Calculated properties

[PBEsol ΔSCF on r2SCAN+rVV10 geometries] Cl/Si0.5Ge0.5(100)-(2×1) with two Cl per dimer, one on each atom, N atom (bonded to 3 H, and to Si of the surface; donating 2 H bonds to Cl) of intact adsorbed NH3, coverage 0.82 per nm² (remark: not checked against measurements; one random arrangement of the alloy): core-level N 1s binding-energy shift (relative to N bonded to 3 H in gaseous NH3) = -0.07 eV
[r2SCAN ΔSCF on r2SCAN+rVV10 geometries] Mo(110), with half a layer of O in threefold hollows (2×1), N atom (in C9H17HfN2; bonded to 2 C and Hf) of reacted HfCp(NMe2)3 (split into C9H17HfN2 (on Mo and O) and C2H6N (on Mo)), coverage 0.89 per nm² (remark: not checked against measurements; other products may be lower; the hole is probably overscreened in this small cell): core-level N 1s binding-energy shift (relative to N bonded to 2 C and Hf in gaseous HfCp(NMe2)3, a mean over 3 such atoms, after adding the adsorbate-free surface's work function) = 0.14 eV, final-state (screening) part of the N 1s shift (relative to N bonded to 2 C and Hf in gaseous HfCp(NMe2)3, a mean over 3 such atoms, after adding the adsorbate-free surface's work function) = -1.59 eV
[HSE06 ΔSCF on r2SCAN geometries] w-aluminum nitride, Mg replacing Al complexed with Ti replacing Al (Mg_Al–Ti_Al), charge 0, atom: N with 1 Ti at 1.87 Å, 2 Al at 1.88 Å and 1 Mg at 2.07 Å, 1.9 Å from the defect (remark: such values missed their lab check): core-level N 1s binding-energy shift (relative to the perfect crystal) = -0.09 eV
[HSE06 ΔSCF] SiO2/Si3N4, N atom (bonded to 2 Si at 1.73 to 1.76 Å and 1 P at 1.76 Å; bonded to the added P; 1.9 Å into the amorphous Si3N4 from the interface) at a Si dangling bond (backed by three N) with P in place of the Si (charge 0; 2.1 Å into the amorphous Si3N4 from the interface) in a stack (remark: atoms' shifts narrowly missed their lab check; one small model of the interface): core-level N 1s binding-energy shift (relative to the same atom without the defect) = 0.01 eV
[PBEsol ΔSCF on r2SCAN+rVV10 geometries] H–Si(100)(2×1) with one Si–H bond per dimer atom, N atom (in C4H12N2Sb; bonded to 2 C and Sb; one of 2 alike) of the adsorbed product of the step Si-H* + Sb(NMe2)3 → Si-Sb(NMe2)2* + HNMe2, coverage 0.85 per nm² (remark: not checked against measurements; the product may have lower forms; less sure, as electrons probably drifted into a level that the hole pulls down): core-level N 1s binding-energy shift (relative to N bonded to 2 C and Sb in gaseous Sb(NMe2)3) = -0.88 eV
[HSE06 ΔSCF] SiO2/GaN(1-100) stack, N atom (bonded to 4 Ga at 1.92 to 1.99 Å; 3.3 Å from the defect's centre; 3.5 Å into the GaN from the interface) at an N vacancy (charge -1; 4.4 Å into the GaN from the interface) in a stack (remark: atoms' shifts narrowly missed their lab check; one small model of the interface): core-level N 1s binding-energy shift (relative to the mean line inside the GaN without the defect) = -0.67 eV
[r2SCAN ΔSCF on r2SCAN+rVV10 geometries] amorphous HfO2 with 6.7 F atoms/nm², N atom (bonded to 2 H and N, and to Hf of the surface; one of 2 alike) of intact adsorbed N2H4, coverage 0.84 per nm² (remark: not checked against measurements; one small patch, and a learned potential made the glass; the surface is metastable, as it has a lower form; a bond of the surface opens): core-level N 1s binding-energy shift (relative to N bonded to 2 H and N in gaseous N2H4) = 1.50 eV, initial-state part of the N 1s shift (relative to N bonded to 2 H and N in gaseous N2H4) = 3.15 eV, final-state (screening) part of the N 1s shift (relative to N bonded to 2 H and N in gaseous N2H4) = -1.65 eV
[LAK ΔSCF on r2SCAN geometries] monoclinic ZrO2(010) slab contacted on both sides by TiN(001), N atom (bonded to 5 Ti at 2.05 to 2.15 Å and 1 Al at 2.32 Å; bonded to the added Al; in the electrode's outer plane) at Al on Zr's site (2.4 Å into the monoclinic ZrO2(010) from the electrode's outer plane) in a stack (remark: atoms' shifts narrowly missed their lab check; one small model of the interface; the stack has a lower, rebuilt form; includes a wider rearrangement of the stack; the stack's own moments are left out): core-level N 1s binding-energy shift (relative to the same atom without the defect) = -0.20 eV
[r2SCAN ΔSCF on r2SCAN+rVV10 geometries] Co(0001) (clean surface), N atom (in NH2; bonded to 2 H, and to 2 Co of the surface) of the adsorbed product of the step NH3 → NH2* + H* (NH3 dissociates at a bond to H), coverage 1.19 per nm² (remark: not checked against measurements; the product may have lower forms): core-level N 1s binding-energy shift (relative to N bonded to 3 H in gaseous NH3, after adding the adsorbate-free surface's work function) = -2.91 eV, initial-state part of the N 1s shift (relative to N bonded to 3 H in gaseous NH3, after adding the adsorbate-free surface's work function) = 1.59 eV, final-state (screening) part of the N 1s shift (relative to N bonded to 3 H in gaseous NH3, after adding the adsorbate-free surface's work function) = -4.50 eV
[PBEsol ΔSCF on HSE06 geometries] pseudomorphic Al0.25Ga0.75N/GaN(0001), N atom (bonded to 1 Al at 1.90 Å and 3 Ga at 1.95 to 1.96 Å; 3.2 Å from the defect's centre; 1.0 Å into the Al0.25Ga0.75N from the interface at the Ga face (0001) of GaN) at an N vacancy (charge 0; spin moment 1 μB; 1.0 Å into the Al0.25Ga0.75N from the interface at the Ga face (0001) of GaN) in a stack (remark: atoms' shifts narrowly missed their lab check; one small model of the interface; the alloy is an ordered stand-in; the mean of any spin-split line; includes this model's interface dipole): core-level N 1s binding-energy shift (relative to the mean line inside the GaN without the defect) = -0.16 eV
[HSE06 ΔSCF on r2SCAN+rVV10 geometries] α-cristobalite SiO2(101) slab with single (Q3) silanols at a coverage of 4.9 nm⁻², N atom (bonded to 2 C and Mg; accepting an H bond from O; one of 4 alike) of intact adsorbed bis(N,N'-diisopropylacetamidinato)magnesium, coverage 0.61 per nm² (remark: not checked against measurements; at best metastable, as a reacted form is lower): core-level N 1s binding-energy shift (relative to N bonded to 2 C and Mg in gaseous Mg(iPr-amd)2) = 0.47 eV
[r2SCAN ΔSCF on r2SCAN+rVV10 geometries] hydroxyl-covered (0001) face of alpha-Al2O3 bearing 15.3 bridged OH groups per square nanometre, N atom (in C4H13AlNO; bonded to 3 C and Al) of the adsorbed product of the step O-AlH2(NEtMe2)* + H2O → O-AlH(OH)(NEtMe2)* + H2 (earlier: AlH3(NEtMe2) binds at O-H and loses H as H2), coverage 0.73 per nm² (remark: not checked against measurements; the product may have lower forms): core-level N 1s binding-energy shift (relative to N bonded to 3 C and Al in gaseous AlH3(NEtMe2)) = -2.17 eV, initial-state part of the N 1s shift (relative to N bonded to 3 C and Al in gaseous AlH3(NEtMe2)) = -1.33 eV, final-state (screening) part of the N 1s shift (relative to N bonded to 3 C and Al in gaseous AlH3(NEtMe2)) = -0.84 eV
[PBEsol ΔSCF on r2SCAN+rVV10 geometries] bare (001) surface of C54-TiSi2, N atom (in C9H17N2Zr; bonded to 2 C and Zr) of reacted ZrCp(NMe2)3 (split into C9H17N2Zr (on Si and Ti) and C2H6N (on Ti)), coverage 0.64 per nm² (remark: not checked against measurements; the thin slab distorts; the surface is metastable, as it has a lower form; other products may be lower): core-level N 1s binding-energy shift (relative to N bonded to 2 C and Zr in gaseous ZrCp(NMe2)3, a mean over 3 such atoms, after adding the adsorbate-free surface's work function) = -1.12 eV
[r2SCAN ΔSCF] zinc-blende GaAs [F-43m], N on As's site next to S on As's site, charge +1, atom: N with 4 Ga at 2.03 to 2.10 Å, part of the defect (remark: such values missed their lab check; one k-point can split like atoms by about 0.3 eV): core-level N 1s binding-energy shift (relative to N on As's site at charge 0) = 0.29 eV, initial-state part of the N 1s shift (relative to N on As's site at charge 0) = 0.29 eV, final-state (screening) part of the N 1s shift (relative to N on As's site at charge 0) = 0.00 eV
[PBEsol ΔSCF on r2SCAN+rVV10 geometries] bare TiN(100), N atom (in C4H10N; bonded to H and C, and to Ti of the surface) of the adsorbed product of the step SiH2(NHtBu)2 → SiH2(NHtBu)* + NHtBu*, coverage 0.86 per nm² (remark: not checked against measurements; the program warned about the relaxation's electronic state; the product may have lower forms; the hole is probably overscreened in this small cell): core-level N 1s binding-energy shift (relative to N bonded to H, C and Si in gaseous SiH2(NHtBu)2, after adding the adsorbate-free surface's work function) = -3.04 eV
[r2SCAN ΔSCF on r2SCAN+rVV10 geometries] hydroxylated monoclinic ZrO2(-111) surface (4.5 bridging OH/nm²), N atom (bonded to N and C) of intact adsorbed benzotriazole, coverage 0.75 per nm² (remark: not checked against measurements; at best metastable, as a reacted form is lower; a bond of the surface opens): core-level N 1s binding-energy shift (relative to N bonded to N and C in gaseous benzotriazole) = -0.76 eV, initial-state part of the N 1s shift (relative to N bonded to N and C in gaseous benzotriazole) = 0.51 eV, final-state (screening) part of the N 1s shift (relative to N bonded to N and C in gaseous benzotriazole) = -1.27 eV
[PBEsol ΔSCF on r2SCAN+rVV10 geometries] OH- and H-passivated Ge(100)-2×1 (one of each per dimer, OH lining one side of the row and H the other), N atom (in C11H24HfN3; bonded to 2 C and Hf; accepting an H bond from O; one of 2 alike) of reacted HfCp(NMe2)3 (turned into C11H24HfN3 (with H from the slab, on O)), coverage 0.78 per nm² (remark: not checked against measurements; other products may be lower): core-level N 1s binding-energy shift (relative to N bonded to 2 C and Hf in gaseous HfCp(NMe2)3, a mean over 3 such atoms) = -1.07 eV
[r2SCAN ΔSCF on r2SCAN+rVV10 geometries] ruthenium (0001) bearing a complete H adlayer in the fcc positions, N atom (in C10H31N5Ta, which has no bond to the surface; bonded to 2 C and Ta; N-C 1.45 Å, N-Ta 1.99 Å; one of 3 alike) of reacted Ta(NMe2)5 (turned into C10H31N5Ta (with H from the slab, with no bond to the surface)), coverage 0.99 per nm² (remark: not checked against measurements; other products may be lower; the hole is probably overscreened in this small cell; a charge-transfer final state, so the main line may lie higher): core-level N 1s binding-energy shift (relative to N bonded to 2 C and Ta in gaseous Ta(NMe2)5, a mean over 5 such atoms, after adding the adsorbate-free surface's work function) = 2.19 eV, final-state (screening) part of the N 1s shift (relative to N bonded to 2 C and Ta in gaseous Ta(NMe2)5, a mean over 5 such atoms, after adding the adsorbate-free surface's work function) = -1.08 eV
[RPBE ΔSCF on r2SCAN+rVV10 geometries] Ir(111) (clean surface), N atom (bonded to H and 2 C, and to Ir of the surface) of intact adsorbed HNEt2, coverage 0.98 per nm² (remark: not checked against measurements): core-level N 1s binding-energy shift (relative to N bonded to H and 2 C in gaseous HNEt2, after adding the adsorbate-free surface's work function) = 0.62 eV
[HSE06 ΔSCF on r2SCAN+rVV10 geometries] bare anatase-phase TiO2 (101) substrate, N atom (bonded to N, and to Ti of the surface) of intact adsorbed N2O, coverage 0.86 per nm² (remark: not checked against measurements; less sure, as electrons probably drifted into a level that the hole pulls down): core-level N 1s binding-energy shift (relative to N bonded to N in gaseous N2O) = -0.99 eV
[HSE06 ΔSCF on r2SCAN+rVV10 geometries] bare Cu2O (111) substrate, N atom (bonded to 2 C, and to Cu of the surface) of intact adsorbed pyridine, coverage 0.81 per nm² (remark: not checked against measurements; another termination may be more stable; the surface is metastable, as it has a lower form; includes a rearrangement of the slab; less sure, as electrons probably drifted into a level that the hole pulls down): core-level N 1s binding-energy shift (relative to N bonded to 2 C in gaseous pyridine) = 0.97 eV
[HSE06 ΔSCF on r2SCAN+rVV10 geometries] amorphous InGaZnO4 with 6.9 OH per nm², N atom (bonded to 2 C and Zr, and to Ga of the surface; N-C 1.47 Å, N-Zr 2.35 Å, N-surface Ga 2.16 Å) of intact adsorbed ZrCp(NMe2)3, coverage 0.86 per nm² (remark: not checked against measurements; one small patch, and a learned potential made the glass; the surface is metastable, as it has a lower form; at best metastable, as a reacted form is lower): core-level N 1s binding-energy shift (relative to N bonded to 2 C and Zr in gaseous ZrCp(NMe2)3, a mean over 3 such atoms) = 0.41 eV
[r2SCAN ΔSCF] wurtzite GaN [P63mc], Ca on Ga's site next to interstitial H, charge 0, atom: N with 3 Ga at 1.89 to 1.90 Å and 1 Ca at 2.22 Å, 2.2 Å from the defect (remark: such values missed their lab check): core-level N 1s binding-energy shift (relative to the perfect crystal) = -0.88 eV, initial-state part of the N 1s shift (relative to the perfect crystal) = -0.99 eV, final-state (screening) part of the N 1s shift (relative to the perfect crystal) = 0.11 eV
[PBEsol ΔSCF on r2SCAN geometries] beta-silicon nitride, C replacing Si complexed with Ti replacing Si (C_Si–Ti_Si), charge 0, atom: N with 1 C at 1.47 Å, 1 Si at 1.75 Å and 1 Ti at 1.92 Å, 1.5 Å from the defect (remark: such values missed their lab check): core-level N 1s binding-energy shift (relative to the same site in the perfect crystal) = -0.05 eV, core-level N 1s binding-energy shift (relative to the mean over N's sites in the perfect crystal) = -0.34 eV
[HSE06 ΔSCF on r2SCAN+rVV10 geometries] hydroxylated β-Ga2O3(010) at a terminal OH coverage of 5.8 nm⁻² and a bridging OH coverage of 5.8 nm⁻², N atom (in C11H25HfN3; bonded to H, 2 C and Hf) of reacted HfCp(NMe2)3 (turned into C11H25HfN3 (with H2 from the slab, on O)), coverage 0.73 per nm² (remark: not checked against measurements; other products may be lower): core-level N 1s binding-energy shift (relative to N bonded to 2 C and Hf in gaseous HfCp(NMe2)3, a mean over 3 such atoms) = 2.86 eV